DFT results

r2SCAN meta-GGA gives a (10-10)-oriented hexagonal Zr2NiZn3 surface (No. 194) (8.8 Å thick layer) a density of states within about 0.2 eV of the Fermi level of 0.639 states/eV per atom, a spin polarisation near the Fermi level of 4.89 % and a largest spin moment on one atom of 0.764 μB.